According to SevenNet-l3i5 (machine-learned potential), NaLiMgCl4 in P2/m, no. 10 has a formation energy per atom of -1.88 eV atom⁻¹. According to BEEF-vdW, ScRhAu2 in P4/mmm has a near-Fermi-level density of states (DOS, window half-width ≈ 0.2 eV) of 0.189 states/eV per atom. According to r2SCAN meta-GGA, AlTi5 in P-6m2, no. 187 (at 10 GPa) has a mean atomic volume of 15.9 Å³/atom. According to DFT (PBEsol), Y2CuO2 in I4/mmm, no. 139 has a formation energy per atom of -2.35 eV atom⁻¹.